Simulation summary

- amorphous form of InGaZnO4, H atom (neighbours Ga at 1.62 Å (which has 5 O), In at 1.81 Å (4 O); nearest O at 2.25 and 2.32 Å) at an O vacancy holding one H (charge -1; as H on metal; the missing O was bonded to 3 In and 1 Ga; nearest metals In at 1.6 Å, In at 1.8 Å, In at 2.2 Å, Zn at 3.5 Å and Ga at 3.6 Å): LAK on r2SCAN geometries (remark: such values missed their lab check, which had only other elements; a learned potential made the glass; metals trap two of the electrons, and in HSE06 such forms are almost never as stable as charge +1) quadrupole coupling C_Q of ²H 0.105 MHz, field-gradient asymmetry η 0.15
- amorphous In-Ga-Zn-O (In:Ga:Zn = 4:2:3), H atom (of a hydroxyl; nearest O at 0.977 and 1.86 Å; its O has Zn at 1.89 Å (which has 4 O), Zn at 1.93 Å (4 O)) at interstitial H (charge +1; as a hydroxyl; nearest metals Zn at 2.4 Å, Zn at 2.5 Å, Zn at 2.6 Å, In at 2.8 Å and In at 3.6 Å): DFT (r2SCAN) (remark: such values missed their lab check, which had only other elements; a learned potential made the glass; includes a lasting rearrangement of the glass) quadrupole coupling C_Q of ²H 0.253 MHz, field-gradient asymmetry η 0.08
- amorphous In-Ga-Zn-O (In:Ga:Zn = 5:1:3), H atom (neighbours Ga at 1.71 Å (which has 4 O), Zn at 1.80 Å (3 O); nearest O at 2.59 and 2.66 Å) at an O vacancy holding one H (charge +1; as H on metal; the missing O was bonded to 1 Ga and 2 Zn; nearest metals Ga at 1.8 Å, Zn at 2.0 Å, Zn at 2.3 Å, Zn at 2.9 Å and Zn at 3.2 Å): DFT (r2SCAN) (remark: such values missed their lab check, which had only other elements; a learned potential made the glass) quadrupole coupling C_Q of ²H 0.057 MHz, field-gradient asymmetry η 0.33
- amorphous In-Zn oxide (In:Zn = 1:3), H atom (of a hydroxyl; nearest O at 1.014 and 1.49 Å; its O has Zn at 1.97 Å (which has 4 O), Zn at 1.99 Å (5 O), Zn at 2.02 Å (3 O)) at interstitial H (charge -1; as a hydroxyl; nearest metals Zn at 2.2 Å, Zn at 2.3 Å, Zn at 2.4 Å, Zn at 2.6 Å and In at 2.8 Å): LAK on r2SCAN geometries (remark: such values missed their lab check, which had only other elements; a learned potential made the glass; it may ionize in a larger cell; metals trap two of the electrons, and in HSE06 such forms are almost never as stable as charge +1) quadrupole coupling C_Q of ²H 0.156 MHz, field-gradient asymmetry η 0.07
- amorphous In-Ga-Zn-O (In:Ga:Zn = 1:3:6), H atom (of a hydroxyl; nearest O at 0.969 and 2.54 Å; its O has Ga at 1.99 Å (which has 4 O), Zn at 2.03 Å (4 O), Zn at 2.15 Å (4 O)) at interstitial H (charge +1; as a hydroxyl; nearest metals Ga at 2.4 Å, Zn at 2.4 Å, Zn at 2.6 Å, Ga at 3.2 Å and Zn at 3.4 Å): HSE06 on r2SCAN geometries (remark: such values missed their lab check, which had only other elements; a learned potential made the glass) quadrupole coupling C_Q of ²H 0.295 MHz, field-gradient asymmetry η 0.03
- amorphous In-Ga-Zn-O (In:Ga:Zn = 1:1:4), H atom (of a hydroxyl; nearest O at 0.968 and 2.75 Å; its O has Ga at 1.94 Å (which has 5 O), Zn at 2.03 Å (4 O)) at interstitial H (charge +1; as a hydroxyl; nearest metals Ga at 2.5 Å, Zn at 2.5 Å, Zn at 2.6 Å, Zn at 2.7 Å and In at 2.8 Å): LAK on r2SCAN geometries (remark: such values missed their lab check, which had only other elements; a learned potential made the glass) quadrupole coupling C_Q of ²H 0.297 MHz, field-gradient asymmetry η 0.06
- amorphous In-Ga-Zn-O (In:Ga:Zn = 2:2:1), H atom (of a hydroxyl; nearest O at 0.969 and 2.32 Å; its O has Zn at 1.99 Å (which has 4 O), In at 2.26 Å (6 O), In at 2.47 Å (4 O)) at interstitial H (charge -1; as a hydroxyl; nearest metals Zn at 2.2 Å, In at 2.5 Å, In at 2.6 Å, Ga at 2.7 Å and Zn at 2.7 Å): HSE06 on r2SCAN geometries (remark: such values missed their lab check, which had only other elements; a learned potential made the glass; metals trap two of the electrons, and in HSE06 such forms are almost never as stable as charge +1; includes a lasting rearrangement of the glass) quadrupole coupling C_Q of ²H 0.295 MHz, field-gradient asymmetry η 0.03
- amorphous In-Ga mixed oxide with a molar In-to-Ga ratio of 1:1, H atom (of a hydroxyl; nearest O at 0.999 and 1.64 Å; its O has Ga at 1.88 Å (which has 4 O), Ga at 2.12 Å (5 O), In at 2.39 Å (6 O)) at interstitial H (charge +1; as a hydroxyl; nearest metals Ga at 2.3 Å, Ga at 2.3 Å, Ga at 2.5 Å, Ga at 2.9 Å and In at 3.2 Å): LAK on r2SCAN geometries (remark: such values missed their lab check, which had only other elements; a learned potential made the glass) quadrupole coupling C_Q of ²H 0.190 MHz, field-gradient asymmetry η 0.05
- amorphous In-Ga-Zn-O (In:Ga:Zn = 3:1:2), H atom (of a hydroxyl; nearest O at 0.976 and 2.08 Å; its O has Zn at 2.08 Å (which has 5 O), In at 2.27 Å (6 O), In at 2.31 Å (4 O)) at interstitial H (charge -1; as a hydroxyl; nearest metals Zn at 2.3 Å, In at 2.4 Å, In at 2.7 Å, In at 2.8 Å and In at 3.0 Å): HSE06 on r2SCAN geometries (remark: such values missed their lab check, which had only other elements; a learned potential made the glass; metals trap two of the electrons, and in HSE06 such forms are almost never as stable as charge +1; includes a lasting rearrangement of the glass) quadrupole coupling C_Q of ²H 0.270 MHz, field-gradient asymmetry η 0.04